We ran r²SCAN+rVV10 on amorphous Lu$_2$O$_3$-ZrO$_2$-Ta$_2$O$_5$ (33.1 mol% Lu$_2$O$_3$ and 4.8 mol% Ta$_2$O$_5$, balance ZrO$_2$) (remark: a learned potential made the glass) and found that its density (d) is 7.381 g/cc, its elastic modulus is 126 GPa, its mean cation coordination number is 6.23, its mean nearest-neighbour bond distance is 2.169 Å and its formation energy is -3.67 eV/atom.

When amorphous Y$_2$O$_3$-ZrO$_2$ (49.3 mol% Y$_2$O$_3$, balance ZrO$_2$) is calculated with r²SCAN+rVV10 (remark: a learned potential made the glass), the density (d) is 5.305 g/cc, the elastic modulus is 121 GPa, the mean cation coordination number is 6.35, the mean nearest-neighbour bond distance is 2.236 Å and the formation energy is -3.79 eV/atom.

We ran r²SCAN+rVV10 on amorphous Ge$_{32}$Se$_{28}$As$_{20}$Te$_{20}$ (remark: a learned potential made the glass) and found that its density (d) is 4.850 g/cc, its elastic modulus is 23.5 GPa, its mean number of nearest neighbours is 2.84, its mean nearest-neighbour bond distance is 2.505 Å and its formation energy is -0.0311 eV/atom.

We ran r²SCAN+rVV10 on amorphous In$_{0.66}$Sn$_{0.34}$O$_{1.67}$ (remark: a learned potential made the glass) and found that its density (d) is 6.731 g/cc, its elastic modulus is 108 GPa, its mean cation coordination number is 5.68, its mean nearest-neighbour bond distance is 2.126 Å and its formation energy is -1.78 eV/atom.